DFT results

DFT-PBEsol gives the band of the wag of H bonded to two B (mixed with the bend of BH bonded to B and Si; wag of BH2 bonded to B; the higher in wavenumber of 2 such; one mode per cell) at the reacting site after the step Si-H* + B2H6 → Si-B2H5* + H2 on H-saturated Si(100)-2×1 (two H per dimer, one on each Si) (cell covering 1.2 square nanometres) (remark: not checked against measurements; the product may have lower forms) an infrared intensity (per cell, field normal to the surface) of 0.2 km/mol.
DFT-PBEsol predicts that the band of the Si-O stretch of OH bonded to Hf and Si (mixed with the motion of the slab's own bonds; bend of OH bonded to Si; 2 modes per cell) at the reacting site after the step O-HfCl3* + N2H4 → O-HfCl2(NHNH2)* + HCl (earlier: HfCl4 binds at O-H and loses Cl as HCl) on (101)-oriented alpha-cristobalite SiO2 with 4.9 Q3 Si-OH surface sites per nm² (cell covering 1.6 square nanometres) (remark: not checked against measurements; another conformer than in r2SCAN+rVV10; the product may have lower forms; less sure, as it couples to atoms that were held; rough, from few k-points) has an infrared intensity (per cell, summed over both in-plane directions) of 660 km/mol.
DFT-PBEsol gives the band of the antisymmetric Mo-N stretch of NH bonded to two Mo and N (mixed with the skeletal bend at NH bonded to two Mo and N; one mode per cell) at the reacting site after the step N2H4 → NHNH2* + H* (N2H4 dissociates at a bond to H) on Mo(110)-(2×1)-O surface, 0.5 ML O in threefold hollows (cell covering 1.1 square nanometres) (remark: not checked against measurements; the product may have lower forms) an infrared intensity (per cell, field normal to the surface) of 0.0 km/mol.
r2SCAN+rVV10 predicts that the band of the bend of OH bonded to Ga and W (the 3rd highest in wavenumber of 3 such; one mode per cell) at the reacting site after the step O-WF5* + H2O → O-WF4(OH)* + HF (earlier: WF6 binds at O-H and loses F as HF) on amorphous InGaZnO4 with 6.9 OH/nm² (cell covering 1.2 square nanometres) (remark: not checked against measurements; one small patch, and a learned potential made the glass; the product may have lower forms) has an infrared intensity (per cell, field normal to the surface) of 12 km/mol.
DFT-PBEsol gives the band of the symmetric stretch of H bonded to B and Si (mixed with the antisymmetric stretch of H bonded to B and Si; one mode per cell) at the reacting site after the step B2H6(g) → BH3* + BH3(g) (at the two atoms of one dimer (bare Si and bare Si)) on otherwise H-covered Si0.25Ge0.75(001)-2×1 (2.5 nm² cell) (remark: not checked against measurements; the product may have lower forms) an infrared intensity (per cell, field normal to the surface) of 1.2 km/mol.
r2SCAN+rVV10 gives the band of the Al-O stretch of OH bonded to two Al (mixed with the bend of OH bonded to two Al; 3 modes per cell) at the reacting site after the step O-H* + O-MoF5* → (O)2MoF4* + HF (earlier: MoF6 binds at O-H and loses F as HF) on hydroxyl-terminated α-Al2O3(0001) (15.3 μ-OH/nm²) (cell covering 1.4 square nanometres) (remark: not checked against measurements; the product may have lower forms; less sure, as it couples to atoms that were held) an infrared intensity (per cell, field normal to the surface) of 31 km/mol.
DFT-PBEsol gives the band of the scissor of CH2 bonded to C and two Ru (2 modes per cell) at the reacting site after the step Et* → CH2=CH2* + H* (earlier: Et is adsorbed alone) on bare Ru(0001) (1.0 nm² cell) (remark: not checked against measurements; the product may have lower forms) an infrared intensity (per cell, field normal to the surface) of 3.7 km/mol.
r2SCAN+rVV10 predicts that the band of the Mo-O stretch of O bonded to Mo (one mode per cell) at the reacting site after the step O-H* + MoO2Cl2 → O-MoO2Cl* + HCl on hydroxylated hexagonal La2O3(0001), with 10.0 OH per nm² (1.2 nm² cell) (remark: not checked against measurements; one of several forms of this termination; the product may have lower forms) has an infrared intensity (per cell, field normal to the surface) of 42 km/mol.
DFT-PBEsol predicts that the band of the antisymmetric Si-N stretch of N bonded to three Si (mixed with the skeletal bend at Si bonded to four N and Si; one mode per cell) at the reacting site after the step N-H* + SiMe3(NMe2) → N-SiMe3* + HNMe2 on amorphous Si3N4 with 4.3 NH2 and 4.3 NH per nm² (1.2 nm² cell) (remark: not checked against measurements; one small patch, and a learned potential made the glass; the product may have lower forms) has an infrared intensity (per cell, field normal to the surface) of 210 km/mol.
DFT-PBEsol gives the band of the bend of OH bonded to two Hf (the 4th highest in wavenumber of 4 such; one mode per cell) at the reacting site after the step O-H* + RuCp2 → O-Ru(C5H5)* + CpH on hydroxylated m-HfO2(-111) (2.3 terminal OH and 2.3 μ-OH per nm²) (cell covering 1.3 square nanometres) (remark: not checked against measurements; the product may have lower forms) an infrared intensity (per cell, field normal to the surface) of 20 km/mol.